formula, space group, method, result, measured
usovite-type Ba₂CaCuCr₂F₁₄, -, r2SCAN+U, highest phonon frequency 618 cm-1; highest longitudinal phonon frequency at gamma 618 cm-1; mean phonon frequency 271 cm-1; Debye temperature of the mean phonon frequency 520 K; widest phonon gap 34 cm-1; zero point energy 50.4 meV/atom, -
CuAu-ordered GaAlAs2, P-4m2, DFT-r2SCAN, highest phonon frequency 394 cm-1; highest longitudinal phonon frequency at gamma 394 cm-1; mean phonon frequency 211 cm-1; Debye temperature of the mean phonon frequency 405 K; widest phonon gap 56 cm-1; zero point energy 39.2 meV/atom, -
Ca₂CrSbO₆, P2₁/m, r2SCAN+U, highest phonon frequency 766 cm-1; mean phonon frequency 360 cm-1; Debye temperature of the mean phonon frequency 691 K; widest phonon gap 30 cm-1; zero point energy 67.0 meV/atom; isochoric specific heat at 298 K 0.547 J/(g K), -
CoRu₃, P6̄m2, DFT-r2SCAN, highest phonon frequency 274 cm-1; mean phonon frequency 194 cm-1; Debye temperature of the mean phonon frequency 372 K; widest phonon gap 0 cm-1; zero point energy 36.1 meV/atom; isochoric specific heat at 298 K 0.255 J/(g K), -
ScRu6P4, P-6m2, DFT-r2SCAN, highest phonon frequency 452 cm-1; mean phonon frequency 240 cm-1; Debye temperature of the mean phonon frequency 460 K; widest phonon gap 25 cm-1; zero point energy 44.6 meV/atom; isochoric specific heat at 298 K 0.313 J/(g K), -
SnSO₄ (stannous sulfate), P1̄, r2SCAN+rVV10, highest phonon frequency 1251 cm-1; highest longitudinal phonon frequency at gamma 1249 cm-1; mean phonon frequency 452 cm-1; Debye temperature of the mean phonon frequency 868 K; widest phonon gap 347 cm-1; zero point energy 84.1 meV/atom, -
KNaNbOF₅, Pna2₁, DFT-r2SCAN, highest phonon frequency 959 cm-1; highest longitudinal phonon frequency at gamma 959 cm-1; mean phonon frequency 269 cm-1; Debye temperature of the mean phonon frequency 517 K; widest phonon gap 290 cm-1; zero point energy 50.1 meV/atom, -
Ge₇Si₉, Pm, DFT-r2SCAN, highest phonon frequency 491 cm-1; mean phonon frequency 273 cm-1; Debye temperature of the mean phonon frequency 523 K; widest phonon gap 8 cm-1; zero point energy 50.7 meV/atom; isochoric specific heat at 298 K 0.445 J/(g K), -
tetragonal CsAgCl₂, -, r2SCAN+rVV10, highest phonon frequency 242 cm-1; highest longitudinal phonon frequency at gamma 242 cm-1; mean phonon frequency 99 cm-1; Debye temperature of the mean phonon frequency 190 K; widest phonon gap 0 cm-1; zero point energy 18.4 meV/atom, -
SrV₂O₅, Pmmn, r2SCAN+U, highest phonon frequency 1006 cm-1; highest longitudinal phonon frequency at gamma 1004 cm-1; mean phonon frequency 382 cm-1; Debye temperature of the mean phonon frequency 733 K; widest phonon gap 156 cm-1; zero point energy 71.1 meV/atom, -
Ba₄Ta₂WO₁₂, R3m, DFT-r2SCAN, highest phonon frequency 885 cm-1; highest longitudinal phonon frequency at gamma 885 cm-1; mean phonon frequency 313 cm-1; Debye temperature of the mean phonon frequency 601 K; widest phonon gap 36 cm-1; zero point energy 58.2 meV/atom, -
Y₆IrO₁₂, R3̄, DFT-r2SCAN, highest phonon frequency 713 cm-1; mean phonon frequency 334 cm-1; Debye temperature of the mean phonon frequency 641 K; widest phonon gap 20 cm-1; zero point energy 62.1 meV/atom; isochoric specific heat at 298 K 0.408 J/(g K), -
ZrVGe, I4/mmm, DFT-r2SCAN, highest phonon frequency 297 cm-1; mean phonon frequency 199 cm-1; Debye temperature of the mean phonon frequency 382 K; widest phonon gap 0 cm-1; zero point energy 37.1 meV/atom; isochoric specific heat at 298 K 0.321 J/(g K), -
ZrSeS, P3m1, r2SCAN+rVV10, highest phonon frequency 327 cm-1; highest longitudinal phonon frequency at gamma 326 cm-1; mean phonon frequency 184 cm-1; Debye temperature of the mean phonon frequency 352 K; widest phonon gap 12 cm-1; zero point energy 34.2 meV/atom, -
TaSbF₁₀, P1̄, r2SCAN+rVV10, highest phonon frequency 773 cm-1; highest longitudinal phonon frequency at gamma 773 cm-1; mean phonon frequency 309 cm-1; Debye temperature of the mean phonon frequency 593 K; widest phonon gap 156 cm-1; zero point energy 57.5 meV/atom, -
CoSn-type NiIn, -, DFT-r2SCAN, highest phonon frequency 258 cm-1; mean phonon frequency 154 cm-1; Debye temperature of the mean phonon frequency 295 K; widest phonon gap 0 cm-1; zero point energy 28.6 meV/atom; isochoric specific heat at 298 K 0.273 J/(g K), -
CaMoO3, Pnma, r2SCAN+U, highest phonon frequency 782 cm-1; mean phonon frequency 339 cm-1; Debye temperature of the mean phonon frequency 651 K; widest phonon gap 50 cm-1; zero point energy 63.1 meV/atom; isochoric specific heat at 298 K 0.533 J/(g K), -
KYGeS₄, P2₁, r2SCAN+rVV10, highest phonon frequency 448 cm-1; highest longitudinal phonon frequency at gamma 448 cm-1; mean phonon frequency 200 cm-1; Debye temperature of the mean phonon frequency 383 K; widest phonon gap 79 cm-1; zero point energy 37.1 meV/atom, -
Dy₃TaO₇, C222₁, DFT-r2SCAN, highest phonon frequency 893 cm-1; highest longitudinal phonon frequency at gamma 893 cm-1; mean phonon frequency 326 cm-1; Debye temperature of the mean phonon frequency 626 K; widest phonon gap 51 cm-1; zero point energy 60.7 meV/atom, -
NaBaZrF₇, Pnma, DFT-r2SCAN, highest phonon frequency 561 cm-1; highest longitudinal phonon frequency at gamma 561 cm-1; mean phonon frequency 252 cm-1; Debye temperature of the mean phonon frequency 483 K; widest phonon gap 11 cm-1; zero point energy 46.8 meV/atom, -
Sb₂Te₃ (antimony(III) telluride), C2/m, r2SCAN+rVV10, highest phonon frequency 174 cm-1; highest longitudinal phonon frequency at gamma 173 cm-1; mean phonon frequency 92 cm-1; Debye temperature of the mean phonon frequency 176 K; widest phonon gap 0 cm-1; zero point energy 17.0 meV/atom, Sb2Te3 (phase not stated): Debye temperature = 160 K (80 K)
Sr₂Cu(OH)₆ (strontium hexahydroxocuprate(II)), P2₁/c, DFT-r2SCAN, highest phonon frequency 3703 cm-1; highest longitudinal phonon frequency at gamma 3703 cm-1; mean phonon frequency 850 cm-1; Debye temperature of the mean phonon frequency 1630 K; widest phonon gap 2245 cm-1; zero point energy 158.0 meV/atom, -
CoP₂O₆ (cobalt metaphosphate), C2/c, r2SCAN+U, highest phonon frequency 1374 cm-1; highest longitudinal phonon frequency at gamma 1361 cm-1; mean phonon frequency 520 cm-1; Debye temperature of the mean phonon frequency 998 K; widest phonon gap 112 cm-1; zero point energy 96.8 meV/atom, -
CdSnAsP, Cc, r2SCAN+rVV10, highest phonon frequency 346 cm-1; highest longitudinal phonon frequency at gamma 346 cm-1; mean phonon frequency 172 cm-1; Debye temperature of the mean phonon frequency 329 K; widest phonon gap 40 cm-1; zero point energy 31.9 meV/atom, -